First-principles data

α-cristobalite SiO$_{2}$(101) slab terminated with F at an areal density of 4.9 nm⁻², etch step (*O)SiF3 + HCl(g) → *OH + SiClF3(g) (HCl breaking the last Si-O back bond; once the site has reacted with 2 HF), A$_{cell}$ = 1.63 nm² by HSE06-D3(BJ)//r2SCAN+rVV10 (remark: r2SCAN+rVV10 missed its lab check on barriers) -> activation barrier (from the adsorbed state) 1.35 eV, transition-state energy (relative to the separated reactants) 1.08 eV, reverse barrier (from the adsorbed products) 1.04 eV, overall barrier (largest rise from any state to a later one, desorption included) 1.35 eV
uncovered (111) face of aluminum, surface Al atom (bonded to 7 Al, and to F of the adsorbate; 0.3 Å above the adsorbate-free surface's top heavy atom) beside reacted WF6 (split into F5W (on Al) and F (on Al)), at a coverage of 0.91/nm² by r2SCAN on r2SCAN+rVV10 geometries (remark: other products may be lower) -> Bader charge of Al (ground state) 0.98 e, Bader charge of Al (with the core hole, counting its charge) -0.20 e
gas-phase ion-pair formation e⁻ + FeCpEt(CO) → FeEt(CO)⁺ (rearranged) + Cp⁻ + e⁻ by PBE0-D3(BJ)//ωB97X-D3(BJ) (remark: not checked against measurements; a ground state's spin is unsure) -> thermochemical threshold energy at 0 K 8.27 eV
clean GaN(0001)-(2×2) with Ga adatoms, reaction GeH4(g) → GeH3* + H* (dissociative adsorption; GeH3 goes to the Ga rest atom and H to the Ga adatom) at an adatom and the nearest rest atom (bare Ga and bare Ga), in-plane supercell area 1.05 nm² by r2SCAN+rVV10 -> Ge-Ga distance at the transition state (a bond that the reaction forms) 2.72 Å, H-Ga distance at the transition state (a bond that the reaction forms) 2.14 Å, Ge-H distance at the transition state (a bond that the reaction breaks) 1.75 Å, lower bound on the transition state's imaginary frequency 566 cm-1
amorphous In-Zn oxide (In:Zn = 1:5), In atom (neighbours O at 2.07, 2.07, 2.09, 2.12 and 2.50 Å; nearest metal Zn at 3.13 Å; 3.57 Å from the defect) at interstitial H (charge 0; as H on metal; nearest metals Zn at 1.7 Å, Zn at 1.7 Å, Zn at 2.6 Å, Zn at 2.8 Å and Zn at 2.9 Å) by LAK on r2SCAN geometries (remark: a learned potential made the glass; this form is never the stable one in HSE06) -> net s spin on the atom (in its PAW sphere) -0.001 electrons, net p spin on the atom (in its PAW sphere) -0.002 electrons, net d spin on the atom (in its PAW sphere) 0.001 electrons
bare Ru(0001), reaction [C4H10O3P]* + HfI4 → I* + [C4H10O3P]HfI3* at a full inhibitor layer of butylphosphonic acid (bound by BuPO3H2 → PC4H10O3* + ½ H2; 5.7 per nm²), less one molecule per cell,, 1.57 nm² cell, gas at 10 Pa by transition-state theory on rev-vdW-DF2//r2SCAN+rVV10 (remark: not checked against measurements; from a constrained structure, not a true saddle; includes a rearrangement of the surface; the reference layer relaxed to a lower form; the top may be a constrained point on the way into the layer; with estimated vibrations) -> Arrhenius activation energy of the reaction from the adsorbed state (250 °C) 1.51 eV, log10 of the rate constant of the reaction from the adsorbed state in s⁻¹ (250 °C) -1.1, log10 of the reaction probability per collision (250 °C) -15.6
bare Cu2O(111), ordered monolayer of the carboxylic acid C13H26O2 (R-COOH → RCOO* + H*, R = dodecyl, H* on a surface anion), 4.84 molecules per nm², 3 per cell by r2SCAN+rVV10 on rev-vdW-DF2 geometries (remark: not checked against measurements; a non-stoichiometric surface may be more stable; not every molecule is bonded to the surface; protons moved, so the layer isn't quite the equation's product; includes a rearrangement of the surface) -> reaction energy per molecule (from the uncoated surface and the gas, negative if favourable) -2.35 eV
reaction SiH$_{2}$I$_{2}$(a) → SiHI$_{2}$(a) + H(a) on RhSi(011) in the MnP structure with Si termination (axes b < a < c) by RPBE//rev-vdW-DF2 (remark: not checked against measurements) -> reaction energy (each species adsorbed separately) -1.32 eV
rutile TiO$_{2}$ supercell (8 formula units) containing 1 oxygen vacancy and 2 Sc substituting for Ti, configuration: lowest energy found, film: (110) pseudomorphic on MoO$_{2}$, space group: Cm, axes: ideal rutile with a ≤ b, single domain, 0 K, fixed strain by GGA-PBEsol (remark: the same calculation in r2SCAN+rVV10 missed its lab check; for one orientation of the dopants; undoped rutile TiO2 comes out much too soft) -> mean static permittivity 27.3, static permittivity normal to the film 10.1, static permittivity along a 29.0, static permittivity along b 28.5, static permittivity along c 24.6
a-InZnO (In:Zn = 1:1), In atom (bonded to 5 O; 3.46 Å from the defect) at an O vacancy (charge 0; the missing O was bonded to 3 In and 1 Zn; nearest metals Zn at 1.9 Å, In at 2.1 Å, In at 2.2 Å, In at 2.7 Å and Zn at 3.3 Å) by LAK on r2SCAN geometries (remark: such values missed their lab check, which had only other elements; a learned potential made the glass; the structure isn't a minimum in HSE06; it may ionize in a larger cell) -> quadrupole coupling C_Q of ¹¹⁵In 199 MHz
(0001)/(111)-oriented Ru(hcp)/Rh(fcc) interface, the lowest in energy of 3 small samples, listed from the bottom up, strained by up to 0.3%, close-packed rows parallel, with about 25% of the atoms exchanged at random between the two interfacial planes by r2SCAN + Landauer transport (remark: this method missed its lab check on sharp joins of pure metals; the mixing is imposed, and needn't be stable; it has moments that may be an artifact) -> specific resistance 0.308 fΩ m², mean electron reflection probability (incident from the lower Ru) 28.9 %, mean electron reflection probability (incident from the upper Rh) 45.3 %, Landauer conductance per area 1.206 ×10¹⁵ S/m²
gas-phase dissociation nBuNH2 → CH3CH2CH2CH2NH + H, parent molecule: butylamine by CCSD(T)//ωB97X-D3(BJ) (remark: not checked against measurements) -> bond dissociation energy at 0 K 4.21 eV
amorphous Zr2Al2O7, reaction Zr-O + HF → Zr-F + H-O of one molecule with one Zr-O bond, at one 2.38 Å bond picked as typical, with the attacked Zr bonded to 7 O, and the leaving O to 1 Al and 3 Zr at angles of 87°, 90° and 129° to the bond, in the product by r2SCAN+rVV10 (remark: a learned potential made the glass; other bonds change too; the molecule splits at another bond first) -> Bader charge of the attacked Zr 2.64 e, Bader charge of the leaving O -1.40 e, Bader charge of the molecule's F -0.87 e, Bader charge of the transferred H 0.64 e
a-GaZnO (Ga:Zn = 2:1), Ga atom (with a share of the trapped electrons; neighbours O at 1.89, 1.95, 2.00 and 2.02 Å; nearest metal Ga at 2.57 Å; 1.74 Å from the defect) at an O vacancy (charge 0; the missing O was bonded to 3 Ga; nearest metals Ga at 1.6 Å, Ga at 1.7 Å, Ga at 2.4 Å, Ga at 2.8 Å and Zn at 3.1 Å) by LAK on r2SCAN geometries (remark: such values missed their lab check; a learned potential made the glass; includes a lasting rearrangement of the glass) -> quadrupole coupling C_Q of ⁷¹Ga 18.8 MHz, field-gradient asymmetry η 0.29
polar orthorhombic HfO$_{2}$ (space group 29) with cation-site La at 12.5% and compensating O vacancies on 3.12% of the O sublattice, relaxed lattice parameters and positions (zero stress), one Hf$_{28}$La$_{4}$O$_{62}$ SQS, no configurational averaging by r2SCAN+rVV10 -> mean Bader charge of La 2.15 e, mean Bader charge of Hf 2.72 e, mean Bader charge of O -1.37 e
Be + Ag system (two neutral atoms in free space), lowest-energy state found, zero impact parameter, as a function of c.m. collision energy by scalar-relativistic CCSD(T) (remark: not checked against measurements) -> distance of closest approach (at 1000 eV) 0.3603 Å, distance of closest approach (at 3000 eV) 0.2233 Å
LiPtAl$_{2}$ (#225), r²SCAN geometry by LAK + Boltzmann transport with a constant mean free path (remark: not checked against measurements) -> transverse orbital magnetoresistance Δρ/ρ (averaged over three axes, with field times mean free path at 100 T nm) 0.53 %, transverse orbital magnetoresistance Δρ/ρ (averaged over three axes, with field times mean free path at 1000 T nm) 18 %, longitudinal orbital magnetoresistance Δρ/ρ (averaged over three axes, with field times mean free path at 100 T nm) 0.44 %, longitudinal orbital magnetoresistance Δρ/ρ (averaged over three axes, with field times mean free path at 1000 T nm) 15 %
HfO$_{2}$/Si(001) interface with a nearby oxygen vacancy, bottom Si(001)/a-HfO$_{2}$ interface #2, 5.2 Å into the a-HfO$_{2}$, site bonded to 3 Hf by HSE06 (remark: one site in one model; one charge is only metastable; the defect moves or rebonds away from this site; a nearby site is lower; a lower structure may be missing; this method missed its lab check) -> transition level above valence band of Si (+2/+1) 2.46 eV, transition level below conduction band of Si (+2/+1) -1.33 eV, transition level above valence band of amorphous HfO2 (+2/+1) 5.15 eV, transition level below conduction band of amorphous HfO2 (+2/+1) 0.41 eV
substrate-free Hf$_{0.5}$Zr$_{0.5}$O$_{2}$ film 3 cation layers thick, cut parallel to the (001) plane of the tetragonal P42/nmc crystal, indexed with a = 3.6 Å, b = 3.6 Å, c = 5.2 Å, alternating Hf/Zr layers, no adsorbates by PBEsol on r2SCAN+rVV10 geometries (remark: not checked against measurements) -> surface energy (mean of both faces) 1.35 J/m², energy relative to the bulk monoclinic (P21/c) phase 826.3 meV per cation, energy of the crystal that it was cut from relative to the bulk monoclinic (P21/c) phase 106.7 meV per cation, magnitude of the difference between its faces' vacuum levels 0.01 eV
AlMe3 adsorbed on bare bixbyite In2O3(111), coverage 0.56 per nm², reacted: split into AlCH3 (on O) and C2H6 (unbound), 2 Al-C bonds opened and 1 C-C bond formed by RPBE-D3//r2SCAN+rVV10 (remark: not checked against measurements; electrons probably enter the slab's conduction band, so it's sensitive to the cell and method; counts from the monomer, though the vapour can be largely dimers; other products may be lower) -> reactive adsorption energy from the gas (negative if exothermic) -4.23 eV
wz-CoO(0001) with 5.7 bridging OH nm⁻², as a model of the native oxide on cobalt, reaction O-H* + HfCp(OMe)3 → O-Hf(OMe)3* + CpH (HfCp(OMe)3 = (cyclopentadienyl)trimethoxohafnium), in-plane cell area 1.40 nm² by HSE06-D3(BJ)//r2SCAN+rVV10 (remark: r2SCAN+rVV10 missed its lab check on barriers; includes a rearrangement of the surface; other bonds change too) -> activation barrier (from the adsorbed state) 0.64 eV
baddeleyite-type (P21/c) Hf$_{0.5}$Zr$_{0.5}$O$_{2}$ with Ge substituting 3.12% of the cations and uncompensated vacancies on 1.56% of the O sites, relaxed lattice parameters and positions (zero stress), one Zr$_{16}$Hf$_{15}$GeO$_{63}$ SQS, no configurational averaging by LDA (remark: not checked against measurements) -> shortest edge of the pseudocubic cell 5.064 Å, middle edge of the pseudocubic cell 5.168 Å, longest edge of the pseudocubic cell 5.233 Å
slab of Si$_{0.5}$Ge$_{0.5}$(100)-(2×1) with one Cl at each end of every surface dimer, recoil ejection of GeCl from the surface, kick 25° from the outward normal at a random open azimuth to the group GeCl as a whole, which has 2 Ge-Ge and 1 Ge-Si bonds to the surface and whose Ge lies 2.05 Å below the highest atom, 1.22 nm² cell at 0 K by r2SCAN+rVV10 on r2SCAN geometries (remark: not checked against measurements) -> frozen-atom removal energy (to take neutral GeCl far away with every atom frozen) 5.34 eV
gas-phase dissociative ionization e⁻ + Si(OMe)3(OPh) → Si(OMe)3⁺ + OPh + 2 e⁻ by r2SCAN-D4//ωB97X-D3(BJ) (remark: not checked against measurements) -> thermochemical threshold energy at 0 K 10.47 eV